Calculated properties

AuCsSe3U (Cmcm), (110) surface, 12.0 Å film by LDA (remark: doubtful: it includes the strain energy of another functional's geometry) => surface energy σ 0.6 J/m2